First-principles data

Q: What does r²SCAN+rVV10 give for a B atom (in BCl2; bonded to 2 Cl, and to 2 O of the surface) of reacted BCl3 (split into BCl2 (on Ga and O) and Cl (on Ga)) on bare (010) β-Ga2O3 (adsorbed at a surface density of 0.73 × 10¹⁴ per cm²) (remark: the surface is metastable, as it has a lower form; other products may be lower)?
A: The shortest bond length B-Cl is 1.81 Å, the longest bond length B-Cl is 1.99 Å, the shortest bond length B-O (to the surface) is 1.44 Å, the longest bond length B-O (to the surface) is 1.49 Å and the height above the adsorbate-free surface's top heavy atom is 0.9 Å.